Crystal	Space group	Case	Functional	Surface energy [J/m^2]
AlMgCsF₆	Imma	(101) surface plane	DFT (r2SCAN)	0.63